Within r²SCAN, rhombohedral PtCo3Sc4 [R-3m] is found to have an enthalpy of formation of -0.6 eV per atom.
orthorhombic CuMg2Sr [Cmcm] was studied in r²SCAN, where its enthalpy of formation equals -0.1 eV per atom.
Within r2SCAN+rVV10, triclinic C5H5F5O2Zn [P-1] is found to have an enthalpy of formation of -1.0 eV per atom.
Within r²SCAN, tetragonal Mn2NbZr [I4/mmm] is found to have an enthalpy of formation of 0.0 eV per atom.
Within r²SCAN, tetragonal ZnMg2Sc2 [I4/mmm] is found to have an enthalpy of formation of -0.2 eV per atom.
cubic GaZnRhCo [F-43m] was studied in r²SCAN, where its enthalpy of formation equals -0.4 eV per atom.
Ir2MoGa [P4/mmm] was studied in r²SCAN, where its enthalpy of formation equals -0.4 eV per atom.
tetragonal Pt2RhCr [I-4m2] was studied in r²SCAN, where its enthalpy of formation equals -0.3 eV per atom.
Within r²SCAN, tetragonal Ga2InZr [P4/mmm] is found to have an enthalpy of formation of -0.4 eV per atom.
orthorhombic GaCu2DySr2O7 [Ima2] was studied in r2SCAN+U, where its enthalpy of formation equals -2.4 eV per atom.
tetragonal ZnPt5As [P4/mmm] was studied in r²SCAN, where its enthalpy of formation equals -0.4 eV per atom.
Within r²SCAN, Gd2PdSi3 [P6/mmm] is found to have an enthalpy of formation of -0.9 eV per atom.